DFT results

PET-OMat-S (machine-learned potential) gives MnCoC2O6 [R-3] (remark: without LO-TO splitting) an ω_max(Γ) of 1376 cm^-1.
MACE-MPA-0 (machine-learned potential) predicts that BaPd2PSb [P4mm] (remark: without LO-TO splitting) has an ω_max(Γ) of 230 cm^-1.
PET-OMat-S (machine-learned potential) gives Ba2AgAuBi2 [P-6m2] (-1% uniaxial strain along [0001]) (remark: without LO-TO splitting) an ω_max(Γ) of 116 cm^-1.
MACE-MPA-0 (machine-learned potential) predicts that ordered Cd0.5Zn0.5Te [P3m1] (uniaxial strain ∥ [11-20]: -1%) (remark: without LO-TO splitting) has an ω_max(Γ) of 156 cm^-1.
GGA-PBE predicts that the potassium magnesium antimonide KMgSb [P4/nmm] ((001) biaxial strain, ε = -3%) (remark: without LO-TO splitting) has an ω_max(Γ) of 272 cm^-1.
PBE+D3(BJ) predicts that CdI2-type hafnium diselenide (remark: without LO-TO splitting) has an ω_max(Γ) of 220 cm^-1.
PET-OMat-S (machine-learned potential) predicts that HgAg6Cl8 [Fm-3m] (remark: without LO-TO splitting) has an ω_max(Γ) of 201 cm^-1.
GGA-PBEsol gives ordered ZnS0.5Se0.5 [P3m1] (uniaxial strain ∥ [0001]: -2.25%) (remark: without LO-TO splitting) an ω_max(Γ) of 313 cm^-1.